β-Si3N4 in P63/m, O migration by the interstitial mechanism, path: the lowest for long-range travel along one line, charge -2 by r2SCAN (remark: a rival form or path lies close; it may have changed its form; not checked against measurements) => activation energy for migration under +2% biaxial strain in the (001) plane 0.957 eV
the gas-phase reaction ZnMeCl → ZnCl + Me by a collision-limit estimate on r2SCAN-D4//PBE0-D3(BJ) (remark: not checked against measurements) => upper bound on log10(k∞/s⁻¹) at 200 °C -14.7, upper bound on log10(k∞/s⁻¹) at 300 °C -9.0, upper bound on log10(k∞/s⁻¹) at 400 °C -5.0
monoclinic ZrO<sub>2</sub> in P2<sub>1</sub>/c, No. 14, chlorine substituting for oxygen neighboring an oxygen vacancy, charge -2, spin 1/2, on the O site with 4 Zr at a mean 2.21 Å and the O site with 3 Zr at a mean 2.09 Å, about C1 symmetry, nucleus: Zr with 5 O at 2.13 to 2.45 Å and 1 Cl at 2.41 Å, 3.19 Å from the atom with the most spin by HSE06 (remark: hardly checked against measurements for such a metal; much of the isotropic part may be the PAW potential's error; the isotropic part is numerically unsure by about 3 MHz; the orbital term is left out, and may be large; the isotropic part lacks core polarization) => smallest-magnitude principal value of the ⁹¹Zr hyperfine tensor 6.70 MHz, ⁹¹Zr hyperfine interaction tensor eigenvalue of second-largest magnitude -9.44 MHz, largest-magnitude principal value of the ⁹¹Zr hyperfine tensor -11.6 MHz
clean W(110) surface, reaction HfCl4 → HfCl3* + Cl* at a full inhibitor layer of butylphosphonic acid (bound by BuPO3H2 → PC4H10O3* + ½ H2; 5.4 per nm²), cell footprint 1.48 nm² by r2SCAN+rVV10 (remark: not checked against measurements; includes a rearrangement of the surface; the inhibitors move aside, over an unknown barrier) => ΔE<sub>r</sub> for forming the adsorbed products from the non-interacting reactants -0.35 eV
gas-phase reaction Si(OCH3)3(CH2CH2CH3) + SiF(OSiH3)3 → SiF(OCH3)2(CH2CH2CH3) + Si(OCH3)(OSiH3)3, second reactant: a molecular model of a fluoride; surface modeled: silica by ωB97X-D3(BJ) => internuclear separation of the reacting Si–O bond in the first reactant 1.64 Å, Si-O Mayer BO (reacting bond, reactant 1) 1.21, Si partial charge in the first reactant (Hirshfeld scheme) 0.51 e, reacting Si-F bond distance in reactant 2 1.58 Å, Mayer bond order in reactant 2 of the Si–F bond involved in the reaction 1.22, partial atomic charge (Hirshfeld) on the reacting silicon of the second reactant 0.63 e
isolated B⁰–Sb⁰ atom pair, most stable electronic state found, E = 0 for the dissociated atoms by scalar-relativistic Hartree-Fock (remark: not checked against measurements) => two-body interaction energy at 0.9 Å separation 77.28 eV, two-body interaction energy at 1 Å separation 51.00 eV, two-body interaction energy at 1.1 Å separation 34.14 eV, two-body interaction energy at 1.2 Å separation 22.81 eV, two-body interaction energy at 1.3 Å separation 14.98 eV, two-body interaction energy at 1.4 Å separation 9.586 eV
a-HfO<sub>2</sub> functionalized with OH at 6.7 groups/nm², surface Hf atom (bonded to 6 O, and to F of the adsorbate; 3.8 Å below the adsorbate-free surface's top heavy atom) beside intact adsorbed HfF4, 0.84 nm⁻² coverage by r2SCAN+rVV10 (remark: one small patch, and a learned potential made the glass) => shortest Hf-O bond distance 1.97 Å, max. Hf-O bond distance 2.26 Å, surface–adsorbate Hf–F bond length 2.39 Å
surface reaction MoHO<sub>2</sub>F(ads) + H(ads) → MoO<sub>2</sub>F(ads) + H<sub>2</sub>(ads) on Mo(110) by r2SCAN+rVV10//rev-vdW-DF2 (remark: this method puts whole depositions too far uphill) => reaction energy with each species adsorbed separately 0.92 eV
the aqueous equilibrium [Fe(H2O)6]³⁺ + C3H3N2⁻ ⇌ [Fe(C3H4N2)(OH)(H2O)4]²⁺ + H2O, ligand, in any protonation state: pyrazole by PBE0-D3(BJ)/SMD//B3LYP-D4 with no outer waters (remark: the same calculation in ωB97M-V/SMD missed its lab check; the method's mean absolute error on like measurements is 8.8 log units) => log10 of the complex formation constant at 25 °C 31.0
Si-doped rutile TiO<sub>2</sub> (1 Si replacing Ti in 8 formula units), P1 phase, (110) thin film with +2% in-plane biaxial strain, axes as in undistorted rutile, a ≤ b by PBEsol (remark: the same calculation in r2SCAN+rVV10 missed its lab check; functionals disagree on how polar it is; for one orientation of the dopants; the cell is polar, so this may be a frozen ferroelectric's response; r2SCAN+rVV10 missed a lab check of how strain shifts anatase's soft mode; undoped rutile TiO2 comes out much too soft) => soft-mode frequency along the a axis 151 cm⁻¹, soft-mode frequency ω<sub>s</sub> in the b direction 107 cm⁻¹, soft-mode frequency ω<sub>s</sub> in the c direction 34 cm⁻¹, ratio of the soft-mode dielectric strength to the ionic permittivity along a 0.11, relative contribution of the soft mode to the lattice dielectric constant along b 0.38, fraction of the c-axis ionic permittivity due to the soft mode 0.27
adsorbed atomic Ca on the Ca-terminated surface of (111)-oriented C15 Al<sub>2</sub>Ca, topmost atoms moved to the most favorable positions found, as-cut periodicity retained by r2SCAN (remark: not checked against measurements; uses lower magnetic states in which it wasn't relaxed; this form of the face wouldn't be stable in equilibrium) => harmonic transition state theory attempt frequency 1.7 THz, magnitude of the imaginary frequency at the transition state 0.7 THz
amorphous Al<sub>2</sub>O<sub>3</sub> with 7.2 OH per 100 Å² of surface, reaction O-H* + Si(nPr)Cl3 → O-Si(nPr)Cl2* + HCl (Si(nPr)Cl3 = trichloro(propyl)silane), at a gas pressure of 10 Pa, in a 1.11 nm² simulation cell by transition-state theory on ωB97M-V//r2SCAN+rVV10 (remark: r2SCAN+rVV10 missed its lab check on sticking probabilities; includes a surface proton's move; one patch of a glass that a learned potential made; other bonds change too; the slab has a lower form) => log10 of the net turnover frequency in s⁻¹ at 150 °C, neglecting competing reactions 4.3, log10 of the net turnover frequency in s⁻¹ at 250 °C, neglecting competing reactions 4.2, log10 of the net turnover frequency in s⁻¹ at 350 °C, neglecting competing reactions 3.8, log10 of the net turnover frequency in s⁻¹ at 450 °C, neglecting competing reactions 3.1
NH2 adsorbed on Si0.5Ge0.5(100)-(2×1), with one Cl on each dimer atom, coverage 0.82 per nm², reacted: its N on 1 Ge and 1 Si, inserted into a surface bond, and in the surface 1 Ge-Si bond opened by r2SCAN+rVV10 (remark: not checked against measurements; electrons probably enter the slab's conduction band, so it's sensitive to the cell and method; one random arrangement of the alloy; other products may be lower) => reactive adsorption energy E<sub>ads</sub> vs. gas-phase adsorbate (more negative = stronger binding) -2.21 eV
Si3Ge (P-4m2) with B on 12.5% of the Ge sites (1.5×10²¹ cm⁻³), ordered alloy, periodic array of neutral dopants, at the undoped r2SCAN lattice, no spin-orbit coupling by r2SCAN (remark: not checked against measurements) => doping-induced valence band edge shift (aligned at the host cores) 0.116 eV, remaining spectral weight at the top of the valence band 98 %, atom-projected weight of B at the valence band edge E<sub>V</sub> 3.8 %, ΔE<sub>C</sub> on doping (host-core aligned) 0.124 eV, unfolded spectral weight of the conduction band minimum 83 %, CBM weight on B 1.0 %
In-Ga-Zn oxide (amorphous, 4:2:3 metal atomic ratio), O atom (bonded to 2 In, 1 Ga and 1 Zn at 1.90 to 2.53 Å), pristine, quenched model 3 by LAK on r2SCAN geometries (remark: such values missed their lab check; a learned potential made the glass) => ¹⁷O quadrupolar coupling constant C_Q 3.02 MHz
gas-phase dissociation GeCl3(OEt) → GeCl2(OEt) + Cl by ωB97M-V//ωB97X-D3(BJ) (remark: not checked against measurements) => BDE at 0 K 3.88 eV